{"formula": "CoNiSi", "sg": "P3m1", "xc": "PBE", "mass density [g/cm^3]": 7.464, "mean nearest-neighbor separation [Å]": 2.328, "lattice parameter along the a axis [Å]": 3.891, "lattice parameter c [Å]": 4.945, "mean distance d_avg of the 10 nearest atoms from the Co site [Å]": 2.484}